- trigonal Ca1 N2 Zn2 (P3̄m1, #164): r²SCAN Debye mean of the sound speeds 4.52 km/s, highest sound speed in any direction 7.25 km/s, lowest sound speed in any direction 3.81 km/s, acoustic impedance of a polycrystal 37.1 MRayl, least lattice thermal conductivity at 300 K by Cahill's model 1.27 W/(m K)